Calculated properties

Within r2SCAN ΔSCF on r2SCAN+rVV10 geometries, a C atom (in a molecule with no bond to the surface; bonded to O and Mo; one of 6 alike) of intact adsorbed Mo(CO)6 on amorphous SiO2 surface at a coverage of 4.1 OH per nm² (surface concentration Γ = 0.69 nm⁻²) (remark: its lab check passed, but had no case like this; one small patch, and a learned potential made the glass; the surface is metastable, as it has a lower form) is found to have a core-level C 1s binding energy (from the vacuum level of the adsorbate-free surface, calibrated to one measured line) of 292.79 eV. A C atom (in C5H13O2Si; bonded to 2 H and 2 C) of the adsorbed product of the step O-H* + Si(nPr)(OMe)3 → O-Si(nPr)(OMe)2* + MeOH on OH-terminated m-HfO2(-111) (terminal OH: 2.3 nm⁻², bridging OH: 2.3 nm⁻²) (surface concentration Γ = 0.76 nm⁻²) was studied in PBEsol ΔSCF on r2SCAN+rVV10 geometries (remark: its lab check passed, but had no case like this; the product may have lower forms), where its core-level C 1s binding energy (from the vacuum level of the adsorbate-free surface, calibrated to one measured line) equals 289.74 eV. A C atom (in C9H21O3Ti; bonded to H, O and 2 C; one of 3 alike) of the adsorbed product of the step O-H* + Ti(OiPr)4 → O-Ti(OiPr)3* + iPrOH on hydroxylated α-Al2O3(0001), with 15.3 bridging OH per nm² (coverage 0.73 per nm²) was studied in r2SCAN ΔSCF on r2SCAN+rVV10 geometries (remark: its lab check passed, but had no case like this; the product may have lower forms), where its core-level C 1s binding energy (from the vacuum level of the adsorbate-free surface, calibrated to one measured line) equals 290.32 eV. Within PBEsol ΔSCF on r2SCAN+rVV10 geometries, a C atom (bonded to 3 H and N; one of 4 alike) of intact adsorbed SiMe2(NMe2)2 on bare (001) surface of C54-TiSi2 (surface concentration Γ = 0.64 nm⁻²) (remark: its lab check passed, but had no case like this; the thin slab distorts; the surface is metastable, as it has a lower form) is found to have a core-level C 1s binding energy (from the Fermi level, calibrated to one measured line) of 286.17 eV. A C atom (in C14H17Ru; bonded to H and 2 C, and to Ir of the surface; one of 2 alike) of reacted Ru(EtCp)2 (split into C14H17Ru (on Ir) and H (on Ir)) on bare Ir(111) (coverage 0.98 per nm²) was studied in RPBE ΔSCF on r2SCAN+rVV10 geometries (remark: its lab check passed, but had no case like this; other products may be lower), where its core-level C 1s binding energy (from the Fermi level, calibrated to one measured line) equals 284.13 eV. A C atom (in C3H7Cl2Si; bonded to 2 H, C and Si) of reacted Si(nPr)Cl3 (split into C3H7Cl2Si (on Cu) and Cl (on Cu)) on bare Cu(111) surface (surface concentration Γ = 1.14 nm⁻²) was studied in RPBE ΔSCF on r2SCAN+rVV10 geometries (remark: its lab check passed, but had no case like this; other products may be lower), where its core-level C 1s binding energy (from the Fermi level, calibrated to one measured line) equals 283.92 eV. A C atom (bonded to 2 N, and to 3 Mo of the surface) of intact adsorbed 1,3-dimethylimidazol-2-ylidene on bare Mo(110) surface (surface concentration Γ = 0.89 nm⁻²) was studied in RPBE ΔSCF on r2SCAN+rVV10 geometries (remark: its lab check passed, but had no case like this), where its core-level C 1s binding energy (from the Fermi level, calibrated to one measured line) equals 284.85 eV. A C atom (bonded to H, C and N; one of 2 alike) of intact adsorbed 1,3-dimethylimidazol-2-ylidene on Ru(0001), with a full layer of H in fcc hollows (coverage 0.99 per nm²) was studied in RPBE ΔSCF on r2SCAN+rVV10 geometries (remark: its lab check passed, but had no case like this; at best metastable, as a reacted form is lower; the hole is probably overscreened in this small cell; a charge-transfer final state, so the main line may lie higher), where its core-level C 1s binding energy (from the Fermi level, calibrated to one measured line) equals 285.87 eV. Within PBEsol ΔSCF on r2SCAN+rVV10 geometries, a C atom (bonded to 3 H and In) of intact adsorbed InMe3 on clean RuAl(110) surface (surface concentration Γ = 1.00 nm⁻²) (remark: its lab check passed, but had no case like this; at best metastable, as a reacted form is lower) is found to have a core-level C 1s binding energy (from the Fermi level, calibrated to one measured line) of 283.22 eV. A C atom (in C2H5S; bonded to 2 H, C and S) of reacted EtSH (split into C2H5S (on Si) and H (on Si)) on bare Si(100) slab with p(2×2) dimer buckling (surface concentration Γ = 0.85 nm⁻²) was studied in HSE06 ΔSCF on r2SCAN+rVV10 geometries (remark: its lab check passed, but had no case like this; other products may be lower), where its core-level C 1s binding energy (from the vacuum level of the adsorbate-free surface, calibrated to one measured line) equals 290.19 eV. Within HSE06 ΔSCF on r2SCAN+rVV10 geometries, a C atom (bonded to 3 H and Ga; C-Ga 1.95 Å) of intact adsorbed GaMe3 on bare amorphous InGaZnO4 (coverage 0.86 per nm²) (remark: its lab check passed, but had no case like this; one small patch, and a learned potential made the glass; at best metastable, as a reacted form is lower) is found to have a core-level C 1s binding energy (from the vacuum level of the adsorbate-free surface, calibrated to one measured line) of 289.10 eV. Within HSE06 ΔSCF on r2SCAN+rVV10 geometries, a C atom (in C3H8N; bonded to 3 H and N) of the adsorbed product of the step Hf(NEtMe)4 → Hf(NEtMe)3* + NEtMe* on bare Ge(100) slab with p(2×2) dimer buckling (surface concentration Γ = 0.78 nm⁻²) (remark: its lab check passed, but had no case like this; the product may have lower forms) is found to have a core-level C 1s binding energy (from the vacuum level of the adsorbate-free surface, calibrated to one measured line) of 290.13 eV.